When a (010)-oriented film of Al$_2$BAs$_3$ (thickness t ≈ 11 Å (ordered-cell indices), Sb substitution at the outermost As sites) is calculated with DFT-HSE06 (remark: doubtful: this k-mesh is coarse for a metal), the electron work function is 3.90 eV.

We ran DFT-PBEsol on the cubic HfAu$_2$Zn (110) surface [Fm$\bar{3}$m] (6.9 Å thick) and found that its electron work function is 4.30 eV.

We ran rVV10 on a nanosheet of hexagonal Ni$_2$PTe$_2$ [P6$_3$/mmc] (number of layers: 1) (remark: doubtful) and found that its electron work function is 4.50 eV.

We ran DFT-PBEsol on the tetragonal SrRu$_2$Ge$_2$ (101) surface [I4/mmm] (11.9 Å thick) and found that its electron work function is 4.55 eV.

When the rhombohedral MnPdS$_2$ (11$\bar{2}$0) surface [R$\bar{3}$m] (9.3 Å thick) is calculated with DFT-PBEsol, the electron work function is 5.22 eV.

We ran HSE12 on the hexagonal HfCuZn (10$\bar{1}$0) surface [P$\bar{6}$2m] (5.8 Å thick) and found that its electron work function is 3.77 eV.

We ran DFT-r2SCAN on the (10-10) surface of Mo2CoNi2Si4 [P-3m1] (6.5 Å film) and found that its electron work function is 4.75 eV.

When the L12 Pt$_3$In (311) surface (7.2 Å thick) is calculated with HISS, the electron work function is 4.97 eV.

We ran DFT-PBEsol on the monoclinic CoCu$_7$ (010) surface [P2$_1$/m] (6.2 Å thick) and found that its electron work function is 4.58 eV.

When the tetragonal Ca$_3$Mg$_2$Ag (110) surface [P4/mmm] (10.5 Å thick) is calculated with DFT (LDA), the electron work function is 2.15 eV.

When the cubic ScHfIrPd (110) surface [F$\bar{4}$3m] (6.9 Å thick) is calculated with DFT-PBEsol, the electron work function is 4.00 eV.

When a (110)-oriented film of MgY$_2$Sc (~7 Å thick, outermost Mg replaced by Cd) is calculated with DFT-PBEsol, the electron work function is 3.09 eV.

When the hexagonal Hf$_6$AgSb$_2$ (10$\bar{1}$0) surface [P$\bar{6}$2m] (6.7 Å thick) is calculated with DFT-PBEsol, the electron work function is 4.10 eV.

We ran DFT-PBEsol on a (110)-oriented film of SnAu (~15 Å thick, outermost Sn replaced by Bi) and found that its electron work function is 4.24 eV.

We ran HSEsol on the rhombohedral LaCrAs$_2$ (11$\bar{2}$0) surface [R$\bar{3}$m] (8.0 Å thick) and found that its electron work function is 3.77 eV.

We ran GAM on a (11$\bar{2}$0)-oriented film of Ba$_2$PdGe (thickness t ≈ 9 Å (ordered-cell indices), Ni substitution at the outermost Pd sites) and found that its electron work function is 2.60 eV.

When the tetragonal Fe$_2$CoB$_2$ (101) surface [P4/mbm] (3.8 Å thick) is calculated with DFT-r2SCAN (remark: doubtful), the electron work function is 4.42 eV.

We ran HSE03 on a (010)-oriented film of TiRu$_3$Al$_2$ (approx. thickness: 13 Å, orientation: {110} (parent cubic basis)) and found that its electron work function is 4.75 eV.

When the (100) surface of TaNb6Mo2 [C2/m] (19.5 Å film) is calculated with WC, the electron work function is 3.47 eV.

We ran r2SCAN+D3(BJ) on a sheet of SbSe2 [P-3m1] (1 layer) and found that its electron work function is 5.38 eV.

When the (010) surface of BiMnSe3 [P21/m] (12.7 Å film) is calculated with DFT (LDA), the electron work function is 5.02 eV.

When the rhombohedral BaPd$_2$Au (11$\bar{2}$0) surface [R$\bar{3}$m] (4.6 Å thick) is calculated with DFT-HSE06, the electron work function is 3.66 eV.

When the orthorhombic MoRhP (010) surface [Pnma] (7.8 Å thick) is calculated with DFT-HSE06, the electron work function is 4.75 eV.

When the hexagonal Sr$_2$Mg$_6$Zn$_3$ (10$\bar{1}$0) surface [P$\bar{6}$2m] (22.1 Å thick) is calculated with HSE12s, the electron work function is 3.20 eV.

We ran N12 on the cubic Mg$_2$NbIr (110) surface [F$\bar{4}$3m] (18.0 Å thick) and found that its electron work function is 3.63 eV.

When the tetragonal SrCuGa$_2$Al (100) surface [I$\bar{4}$m2] (4.2 Å thick) is calculated with DFT-PBEsol, the electron work function is 3.46 eV.

When the (100) surface of Pd2CuIn [I4/mmm] (8.1 Å film) is calculated with DFT-HSE06, the electron work function is 4.32 eV.

When the (010) surface of Mo2C [Pnnm] (10.4 Å film) is calculated with DFT-HSE06, the electron work function is 3.66 eV. Experimentally, Mo2C (phase not stated) has a work function of 4.74 eV.

We ran DFT-PBEsol on a (111)-oriented film of PdIn$_2$ (~7 Å thick, outermost In replaced by Al) and found that its electron work function is 4.16 eV.

We ran DFT (LDA) on the monoclinic Au$_9$Sn (100) surface [C2/m] (18.6 Å thick) and found that its electron work function is 5.09 eV.

When Ge replacing In (Ge$_\text{In}$) (site 1 of 7) in a sheet of ordered In$_{0.875}$Ga$_{0.125}$Se$_{0.625}$S$_{0.375}$ (1 of 14 replaced) is calculated with DFT-r2SCAN (remark: doubtful), the electron work function is 4.48 eV.

When the tetragonal Zr$_2$Ni$_2$Sn (100) surface [P4$_2$/mnm] (10.5 Å thick) is calculated with SOGGA, the electron work function is 3.60 eV.